With PBEsol ΔSCF on r²SCAN geometries, we obtain for a complex of a N-on-B antisite and substitutional Mg on the B site in h-boron nitride (at the measured lattice, charge +1, atom: N with 2 B at 1.37 to 1.39 Å and 1 Mg at 1.88 Å, 1.6 Å from the defect) (remark: such values missed their lab check) a N 1s core-electron binding energy shift (ΔCEBE) relative to the pristine lattice of -1.73 eV.

With HSE06 ΔSCF on r²SCAN+rVV10 geometries, we obtain for an N atom (in C4H13N2O3Si; bonded to 2 C and Si; accepting an H bond from O) of the adsorbed product of the step O-SiH(NMe2)2* + O3 → O-Si(NMe2)2(OOOH)* (earlier: SiH(NMe2)3 binds at O-H and loses NMe2 as HNMe2) on α-cristobalite SiO2(101) with 4.9 single silanols per nm² (coverage 0.61 per nm²) (remark: not checked against measurements; the product may have lower forms) a N 1s binding energy shift with respect to N bound to 2 C and one Si in gaseous tris(dimethylamino)silane of 0.88 eV.

Calculations on an N atom (in C6H17HfN2O; bonded to 2 C and Hf) of the adsorbed product of the step O-Hf(NEtMe)3* + H2O → O-Hf(NEtMe)2(OH)* + HNEtMe (earlier: Hf(NEtMe)4 binds at O-H and loses NEtMe as HNEtMe) on am-InGaZnO4 with a surface OH concentration of 6.9 per nm² (at a coverage of 0.86/nm²) with PBEsol ΔSCF on r²SCAN+rVV10 geometries (remark: not checked against measurements; one small patch, and a learned potential made the glass; the surface is metastable, as it has a lower form; the product may have lower forms) yield a N 1s CLS (reference: N bound to 2 C and 1 Hf in gas-phase TEMAHf) of -0.98 eV.

With r²SCAN ΔSCF on HSE06 geometries, we obtain for an N atom (bonded to 3 Si at 1.76 to 1.77 Å; 3.4 Å from the defect's centre; 0.7 Å into the amorphous Si3N4 from the interface) at an N vacancy (charge 0; spin moment 1 μB; 1.2 Å into the amorphous Si3N4 from the interface) in a stack of Si3N4 on Si(111) (remark: atoms' shifts narrowly missed their lab check; one small model of the interface; the mean of any spin-split line) a N 1s chemical shift relative to the same atom in the absence of the defect of -0.22 eV.

Calculations on an N atom (in C6H19N3OTa; bonded to 2 C and Ta; accepting an H bond from O; one of 2 alike) of the adsorbed product of the step O-Ta(NMe2)4* + H2O → O-Ta(NMe2)3(OH)* + HNMe2 (earlier: Ta(NMe2)5 binds at O-H and loses NMe2 as HNMe2) on hydroxylated monoclinic HfO2(-111), with 2.3 terminal OH and 2.3 bridging OH per nm² (coverage 0.76 per nm²) with PBEsol ΔSCF on r²SCAN+rVV10 geometries (remark: not checked against measurements; the product may have lower forms) yield a N 1s core-level shift referenced to N with 2 C neighbours and one Ta neighbour in Ta(NMe2)5 vapour, averaged over 5 such atoms of 0.21 eV.